Calculated properties

BiIn3Se6 (Pm, #6) by PET-OMat-S+D3(BJ) (machine-learned potential) (remark: without LO-TO splitting) -> highest phonon wavenumber at q = 0 (without LO–TO splitting) 198 1/cm